DFT results

Within transition-state theory on rev-vdW-DF2//r²SCAN+rVV10, the reaction Mo(CO)6 → MoC6O6* (in which the surface's Si-O bond parts) on dried non-crystalline SiO2 featuring exposed, strained Si sites and free OH groups at an areal density of 1.4 nm⁻² (A = 1.45 nm², P = 10 Pa) (remark: this method missed its lab check on sticking probabilities; one patch of a glass that a learned potential made; the slab has a lower form; with estimated vibrations) is found to have a decadic logarithm of the rate coefficient in s⁻¹ for reaction out of the adsorbed state at 250 °C of -0.4.
The reaction Ru(tmm)(CO)3 → Ru(tmm)(CO)2* + CO (Ru(tmm)(CO)3 = tricarbonyl(trimethylenemethane)ruthenium) at a full inhibitor layer of benzoic acid (bound by PhCOOH + NH2* → C7H5O2* + NH3; 4.3 per nm²), less one molecule per cell, on NH2/NH-terminated amorphous Si3N4 (4.3 NH2/nm², 4.3 NH/nm²) (A = 1.16 nm², P = 10 Pa) was studied in transition-state theory on HSE06-D3(BJ)//r²SCAN+rVV10 (remark: not checked against measurements; a higher saddle may lie on the way; from a constrained structure, not a true saddle; its edge-sharing tetrahedra may be unusually reactive; one patch of a glass that a learned potential made; the slab has a lower form; with estimated vibrations), where its decadic logarithm of the rate coefficient in s⁻¹ for reaction out of the adsorbed state at 250 °C equals -18.7.
The reaction O-H* + butanal → O-(butanal·H)* on amorphous HfO2 surface with an OH density of 6.7 nm⁻² (A = 1.19 nm², P = 10 Pa) was studied in transition-state theory on ωB97M-V//r²SCAN+rVV10 (remark: r2SCAN+rVV10 missed its lab check on sticking probabilities; one patch of a glass that a learned potential made; other bonds change too; with estimated vibrations), where its decadic logarithm of the rate coefficient in s⁻¹ for reaction out of the adsorbed state at 250 °C equals 2.8.
Within transition-state theory on optB88-vdW//r²SCAN+rVV10, the reaction MoOCl4 → MoOCl3* + Cl* at a full inhibitor layer of butanal (bound by butanal → C4H7O* + ½ H2; 5.9 per nm²), less one molecule per cell, on Mo (110), bare (A = 1.54 nm², P = 10 Pa) (remark: not checked against measurements; from a constrained structure, not a true saddle; the adsorbed precursor is ionized, so this holds only at about one per cell; the rate leaves out the wait in a deeper state, so may be far too fast; the top may be a constrained point on the way into the layer; with estimated vibrations) is found to have a decadic logarithm of the rate coefficient in s⁻¹ for reaction out of the adsorbed state at 400 °C of 6.8.
The reaction Ru(EtCp)(dmpd) → Ru(EtCp)* + dmpd* (Ru(EtCp)(dmpd) = (2,4-dimethylpentadienyl)(ethylcyclopentadienyl)ruthenium) on amorphous Ta2O5 surface with an OH density of 4.7 nm⁻² (A = 1.27 nm², P = 10 Pa) was studied in transition-state theory on rev-vdW-DF2//r²SCAN+rVV10 (remark: this method missed its lab check on sticking probabilities; a lower path may exist; one patch of a glass that a learned potential made; the slab has a lower form; with estimated vibrations), where its decadic logarithm of the rate coefficient in s⁻¹ for reaction out of the adsorbed state at 250 °C equals -13.9.
The reaction MeSH → CH3S* + H* (by C-H scission; MeSH = methanethiol) on bare W(110) (1.13 nm² cell, gas at 10 Pa) was studied in transition-state theory on optB88-vdW//r²SCAN+rVV10 (remark: r2SCAN+rVV10 missed its lab check on sticking probabilities; with estimated vibrations), where its decadic logarithm of the rate coefficient in s⁻¹ for reaction out of the adsorbed state at 250 °C equals 6.2.
The reaction O-H* + Mo(PhEt)2 → O-Mo(PhEt)(PhEt·H)* (Mo(PhEt)2 = bis(ethylbenzene)molybdenum) at a full inhibitor layer of ethanol (bound by EtOH + OH* → C2H5O* + H2O; 5.4 per nm²), less one molecule per cell, on amorphous Al2O3 surface with an OH density of 7.2 nm⁻² (A = 1.11 nm², P = 10 Pa) was studied in transition-state theory on HSE06-D3(BJ)//r²SCAN+rVV10 (remark: not checked against measurements; a spectator ligand has slipped on or left its metal; an unconfirmed saddle; crowded by its periodic images; one patch of a glass that a learned potential made; the slab has a lower form; with estimated vibrations), where its decadic logarithm of the rate coefficient in s⁻¹ for reaction out of the adsorbed state at 250 °C equals -14.2.
The reaction HfCp(NMe2)3 → C11H22HfN3* + H* (by C-H scission; HfCp(NMe2)3 = (cyclopentadienyl)tris(dimethylamido)hafnium) at a full inhibitor layer of ethanol (bound by EtOH → C2H5O* + ½ H2; 5.7 per nm²), less one molecule per cell, on Ru (0001), bare (A = 1.57 nm², P = 10 Pa) was studied in transition-state theory on rev-vdW-DF2//r²SCAN+rVV10 (remark: not checked against measurements; an unconfirmed saddle; the inhibitors move aside, over an unknown barrier; with estimated vibrations), where its decadic logarithm of the rate coefficient in s⁻¹ for reaction out of the adsorbed state at 250 °C equals -1.1.
Within transition-state theory on ωB97M-V//r²SCAN+rVV10, the reaction [C5H7O2]* + Hf(NMe2)4 → NMe2* + [C5H7O2]Hf(NMe2)3* (Hf(NMe2)4 = tetrakis(dimethylamido)hafnium) at a full inhibitor layer of acetylacetone (enol) (bound by Hacac + OH* → C5H7O2* + H2O; 3.0 per nm²) on hydroxylated monoclinic ZrO2(-111), with 4.5 bridging OH per nm² (1.33 nm² cell, gas at 10 Pa) (remark: not checked against measurements; from a constrained structure, not a true saddle; with estimated vibrations) is found to have a decadic logarithm of the rate coefficient in s⁻¹ for reaction out of the adsorbed state at 250 °C of -30.2.
The reaction Ru(EtCp)(dmpd) → Ru(EtCp)* + dmpd* (Ru(EtCp)(dmpd) = (2,4-dimethylpentadienyl)(ethylcyclopentadienyl)ruthenium) at a full inhibitor layer of acetic acid (bound by AcOH → C2H3O2* + ½ H2; 5.6 per nm²) on TiN (100), bare (A = 1.78 nm², P = 10 Pa) was studied in transition-state theory on optB88-vdW//r²SCAN+rVV10 (remark: not checked against measurements; from a constrained structure, not a true saddle; its electronic state is in doubt; with estimated vibrations), where its decadic logarithm of the rate coefficient in s⁻¹ for reaction out of the adsorbed state at 250 °C equals -54.3.